PET-MAD-S 1.6 (machine-learned potential) run on Ga3Sb2 in P-3m1 finished: heat of formation = 0.07 eV per atom